LaSi₂ [I4₁/amd], Oᵢ–Vac_La / PBEsol + defect scattering theory (remark: not checked against measurements; probably only metastable against splitting into two defects) / isotropic average of the dilute-limit defect resistivity per at.% 22.6 μΩ cm per at.%
Al₃Zr [I4/mmm], Cᵢ–Vac_Al, vacancy at the Al 4c position of the D023 structure / r2SCAN + defect scattering theory (remark: not checked against measurements) / isotropic average of the dilute-limit defect resistivity per at.% 20.8 μΩ cm per at.% / specific residual resistivity along the a axis (dilute limit) 12.5 μΩ cm per at.% / out-of-plane (c-axis) residual resistivity per at.%, dilute limit 37.4 μΩ cm per at.%
Al6Re [Cmcm, no. 63], Cl substituting for Al in an off-center position, the 8f Al site / LAK + defect scattering theory (remark: not checked against measurements; only the initial slope, as a whole at.% may add far less; only metastable, as the same atoms are lower as a pair) / isotropic average of the dilute-limit defect resistivity per at.% 85.7 μΩ cm per at.%
TiSi₂ [Cmcm], Oᵢ center / LAK + defect scattering theory (remark: not checked against measurements) / isotropic average of the dilute-limit defect resistivity per at.% 33.2 μΩ cm per at.%
Pt2Al3 [P-3m1], O at a vacancy of Pt near Pt on Al's site, replacing one 1a Al atom / RPBE + defect scattering theory (remark: not checked against measurements) / isotropic average of the dilute-limit defect resistivity per at.% 47.1 μΩ cm per at.%
Al₃Ta [I4/mmm], Nᵢ–Vac_Al, empty 2b Al site, TiAl3-type (D0_22) structure / LAK + defect scattering theory (remark: not checked against measurements; only the initial slope, as a whole at.% may add far less; may not be converged with the cell's size; spin-orbit coupling would change it) / isotropic average of the dilute-limit defect resistivity per at.% 60.2 μΩ cm per at.%
CuAl [C2/m], Nᵢ–Vac_Cu, vacant Cu 4i site, closest neighbor Al (2.49 Å), cell angle β = 125° / RPBE + defect scattering theory (remark: not checked against measurements) / isotropic average of the dilute-limit defect resistivity per at.% 21.4 μΩ cm per at.%
PdSi [Pnma], rearranged defect that replaces one Si with C / LAK + defect scattering theory (remark: not checked against measurements; less reliable, as a host atom has left its site) / isotropic average of the dilute-limit defect resistivity per at.% 47.0 μΩ cm per at.%
Ni₅Al₃ [Cmmm], O at a vacancy of Ni near Ni on Al's site, replacing one 2b Al atom, with the a axis shorter than b / RPBE + defect scattering theory (remark: not checked against measurements; probably only metastable against splitting into two defects; another form has nearly the same energy; it's magnetic in only some functionals) / isotropic average of the dilute-limit defect resistivity per at.% 40.8 μΩ cm per at.%
Nb₃Al [Pm3̄n], O at a vacancy of Nb near Nb on Al's site / RPBE + defect scattering theory (remark: not checked against measurements; the lattice has imaginary phonons in one or more functionals; may not be converged with the cell's size; may depend on the cell's size) / residual resistivity per atomic percent in the dilute limit 56.9 μΩ cm per at.%
Al3Lu [Pm-3m], added Cl atom, having taken the site of one Al, which it pushed off / r2SCAN + defect scattering theory (remark: not checked against measurements; a host atom left its site as it relaxed) / residual resistivity per atomic percent in the dilute limit 33.4 μΩ cm per at.%
PtAl₂ [Fm3̄m], Oᵢ center, displacing one Pt atom from its lattice site / LAK + defect scattering theory (remark: not checked against measurements; less reliable, as a host atom has left its site; another form has nearly the same energy) / residual resistivity per atomic percent in the dilute limit 17.4 μΩ cm per at.%
Ti5Si3 [P63/mcm], interstitial O next to a vacancy of Ti, vacancy on the 4d Ti site / LAK + defect scattering theory (remark: not checked against measurements; only the initial slope, as a whole at.% may add far less; only metastable, as the same atoms are lower as a pair) / isotropic average of the dilute-limit defect resistivity per at.% 122 μΩ cm per at.%
Pd₂Al₃ [P3̄m1], rearranged defect that replaces one Al with C / PBEsol + defect scattering theory (remark: not checked against measurements; less reliable, as a host atom has left its site) / isotropic average of the dilute-limit defect resistivity per at.% 38.8 μΩ cm per at.%
Rh₂Si [Pnma], Cᵢ–Vac_Rh, vacant Rh 4c position whose closest neighbor is Si, 2.47 Å away / r2SCAN + defect scattering theory (remark: not checked against measurements) / isotropic average of the dilute-limit defect resistivity per at.% 60.0 μΩ cm per at.% / specific residual resistivity along the a axis (dilute limit) 65.4 μΩ cm per at.% / b-axis residual resistivity per atomic percent in the dilute limit 65.6 μΩ cm per at.% / out-of-plane (c-axis) residual resistivity per at.%, dilute limit 49.0 μΩ cm per at.%
W5Si3 [I4/mcm], O at a vacancy of W near W on Si's site, replacing one 8h Si atom / RPBE + defect scattering theory (remark: not checked against measurements; spin-orbit coupling would change it) / isotropic average of the dilute-limit defect resistivity per at.% 95.4 μΩ cm per at.%
ZrAl [Cmcm], O at a vacancy of Al near Al on Zr's site / PBEsol + defect scattering theory (remark: not checked against measurements; may depend on the cell's size) / isotropic average of the dilute-limit defect resistivity per at.% 82.3 μΩ cm per at.%
LiAl [Fd3̄m], reconfigured defect derived from O substituting for Li / RPBE + defect scattering theory (remark: not checked against measurements; a host atom left its site as it relaxed) / residual resistivity per atomic percent in the dilute limit 75.4 μΩ cm per at.%
AuAl [P2₁/m], C at a vacancy of Au near Au on Al's site, replacing one 2e Al atom whose nearest neighbor is Au at 2.59 Å, cell with β = 92° / RPBE + defect scattering theory (remark: not checked against measurements; less reliable, as a host atom has left its site; may depend on the cell's size) / isotropic average of the dilute-limit defect resistivity per at.% 41.2 μΩ cm per at.%
Ni₂Al₃ [P3̄m1], Wᵢ–Vac_Ni, in a hole beside the vacant site / PBEsol + defect scattering theory (remark: not checked against measurements) / isotropic average of the dilute-limit defect resistivity per at.% 49.9 μΩ cm per at.%
Nb [Im3̄m], Oᵢ–Vac_Nb / RPBE + defect scattering theory / residual resistivity per atomic percent in the dilute limit 7.51 μΩ cm per at.%
PdAl [P213], interstitial O next to a vacancy of Al / PBEsol + defect scattering theory (remark: not checked against measurements; only metastable, as the same atoms are lower as a pair) / residual resistivity per atomic percent in the dilute limit 71.3 μΩ cm per at.%